Simulation summary

When an O atom (bonded to 1 In and 3 Zn; 3.48 Å from the defect) at an O vacancy holding one H (charge -1; as H on metal; the missing O was bonded to 1 Ga and 2 Zn; nearest metals Zn at 1.9 Å, Ga at 2.0 Å, Zn at 2.1 Å, Ga at 2.6 Å and Zn at 2.9 Å) in InGaZnO4 in the amorphous phase is calculated with LAK on r2SCAN geometries (remark: such values missed their lab check; a learned potential made the glass; metals trap two of the electrons, and in HSE06 such forms are almost never as stable as charge +1; includes a lasting rearrangement of the glass; the sign means little, as η is near 1), the quadrupole coupling C_Q of ¹⁷O is 3.04 MHz.